{"compound": "CGeSi₃Sn₅", "space_group": "Cm", "system": "(001) in-plane biaxial strain of -1.5%", "method": "SOGGA", "density of states within about 0.2 eV of the Fermi level [states/eV per atom]": 0.068, "energy relative to the unstrained cell [meV/atom]": 4.066, "mean in-plane stress, positive in tension [GPa]": -1.752}